{"compound": "monoclinic Hf3SSe5", "space_group": "Cm", "method": "r2SCAN+D3(BJ)", "arithmetic mean of the Voigt and Reuss shear moduli [GPa]": 24.67, "E_Hill [GPa]": 59.82, "Poisson's ratio ν_H in the Hill approximation": 0.212}
{"compound": "monoclinic InAlO3", "space_group": "Cm", "method": "DFT-PBEsol", "electron band mass [m_e]": 0.25}
{"compound": "α-AgF2", "space_group": "Pbca", "system": "sheet, 2 layers", "method": "PBE+D3(BJ)", "average distance from each atom to its closest neighbor [Å]": 2.082, "average layer-to-layer distance [Å]": 3.054}
{"compound": "trigonal CdHgSeTe", "space_group": "P3m1", "method": "SevenNet-0 (machine-learned potential)", "B_0 [GPa]": 37}
{"compound": "MgO", "system": "(110) film, about 10 Å thick, with Zn for the outermost Mg", "method": "DFT-r2SCAN", "electron affinity (EA) [eV]": 4.2}
{"compound": "ZrN", "space_group": "P63/mmc", "system": "C substituting for N, under +0.8% of biaxial strain in the (0001) plane, 1 in 18", "method": "DFT-PBEsol", "lattice parameter a [Å]": 3.190, "lattice constant c [Å]": 5.428, "average of the 6 shortest interatomic distances from the doping site [Å]": 2.285, "change in cell volume per atom [%]": 0.148}
{"compound": "rhombohedral Hf3VN4", "space_group": "R-3m", "system": "zirconium incorporated on the hafnium sublattice (site 1 of 2), x_Zr = 16.7%", "method": "DFT (LDA)", "D(E) averaged from about 0.4 eV below to about 0.4 eV above E_F [states/eV per atom]": 0.456}
{"compound": "tetragonal Fe4Mn3Pt", "space_group": "P4/mmm", "method": "DFT-PBE", "calculated density [g/cc]": 10.02, "average distance from each atom to its closest neighbor [Å]": 2.463, "lattice parameter a [Å]": 5.795, "lattice constant c [Å]": 2.879, "average distance from Mn to its 8 nearest neighbors [Å]": 2.478}
{"compound": "fluorite-type Al2Cu", "space_group": "Fm-3m", "system": "(110) slab, film 6.1 angstroms in thickness", "method": "PBEsol+D3(BJ)", "remark": "doubtful: it includes the strain energy of another functional's geometry", "surface energy [J/m^2]": 1.9}
{"compound": "HfZrO4", "space_group": "Cmmm", "system": "(100) surface, 13.7 Å film", "method": "AM05", "calculated VBM–CBM gap [eV]": 3.6}
{"compound": "rhombohedral Hf3ZrMo2N6", "space_group": "R3", "system": "niobium incorporated on the zirconium sublattice, on 1 of 4 sublattice sites", "method": "DFT-r2SCAN", "lattice parameter a [Å]": 5.244, "lattice constant c [Å]": 17.17, "average of the 6 shortest interatomic distances from the doping site [Å]": 2.280, "change in cell volume per atom [%]": -0.280}
{"compound": "monoclinic Ga3AlAs2Bi2", "space_group": "Cm", "system": "(010) slab, film 10.8 angstroms in thickness", "method": "DFT-PBE", "surface energy [J/m^2]": 0.4}
{"compound": "monoclinic Ni3Ga4", "space_group": "C2/m", "system": "(001) slab, film 9.1 angstroms in thickness", "method": "r2SCAN+rVV10", "vacuum work function [eV]": 4.6}
{"compound": "orthorhombic SnS", "space_group": "Pnma", "system": "(010) slab, film 6.0 angstroms in thickness", "method": "DFT-r2SCAN", "electron affinity (EA) [eV]": 4.3, "measured": "SnS (Pnma): electron affinity 3.65 eV (single crystal, 300 K, XPS and IPES)"}
{"compound": "1T-PtSe2", "space_group": "P-3m1", "system": "atomically thin sheet, 5 ML", "method": "DFT-PBE", "vacuum work function [eV]": 4.7}
{"compound": "orthorhombic MgZn2SeTe2", "space_group": "Imm2", "system": "(100) slab, film 6.4 angstroms in thickness", "method": "DFT-PBEsol", "average distance from each atom to its closest neighbor [Å]": 2.530, "film thickness (nucleus to nucleus) [Å]": 4.811, "minimum atomic pair distance r_min [Å]": 2.412}
{"compound": "trigonal InGaBAs3", "space_group": "P3m1", "system": "neutral gallium self-interstitial, 24-atom supercell, referenced to the pure elements", "method": "DFT-PBEsol", "energy of formation [eV]": 1.2}
{"compound": "arsenopyrite (FeAsS)", "system": "(001) slab, film 7.8 angstroms in thickness", "method": "DFT (LDA)", "remark": "doubtful", "average distance from each atom to its closest neighbor [Å]": 2.156, "film thickness (nucleus to nucleus) [Å]": 6.024, "minimum atomic pair distance r_min [Å]": 2.082}
{"compound": "tetragonal LaIrSi3", "space_group": "I4mm", "system": "(100) slab, film 4.3 angstroms in thickness", "method": "DFT-PBE", "average distance from each atom to its closest neighbor [Å]": 2.546, "film thickness (nucleus to nucleus) [Å]": 2.391, "minimum atomic pair distance r_min [Å]": 2.395}
{"compound": "wurtzite InN", "space_group": "P63mc", "method": "DFT-PBE", "lattice parameter a [Å]": 3.580, "lattice constant c [Å]": 5.789, "calculated density [g/cc]": 6.657, "average distance from each atom to its closest neighbor [Å]": 2.183, "average distance from In to its 4 nearest neighbors [Å]": 2.185, "measured": "a = 3.53 Å (300 K), density 6.88 g/cm³ (hexagonal, 298 K)"}
{"compound": "orthorhombic LaYRe4Si2C2", "space_group": "Amm2", "method": "DFT-PBE", "calculated VBM–CBM gap [eV]": 0.0}
{"compound": "hexagonal ZnS", "system": "(10-10) slab, film 6.6 angstroms in thickness", "method": "DFT-PBEsol", "average distance from each atom to its closest neighbor [Å]": 2.242, "film thickness (nucleus to nucleus) [Å]": 4.752, "minimum atomic pair distance r_min [Å]": 2.204}
{"compound": "Pd", "space_group": "Fm-3m", "system": "(001) surface, 9.7 Å film", "method": "DFT-PBEsol", "average distance from each atom to its closest neighbor [Å]": 2.719, "film thickness (nucleus to nucleus) [Å]": 7.667, "minimum atomic pair distance r_min [Å]": 2.716}
{"compound": "NbSe2", "system": "phosphorus incorporated on the selenium sublattice in a sheet, 7.14% P-doped, at an in-plane biaxial strain of +0.5%", "method": "GFN1-xTB (tight binding)", "D(E) averaged from about 0.4 eV below to about 0.4 eV above E_F [states/eV per atom]": 0.950}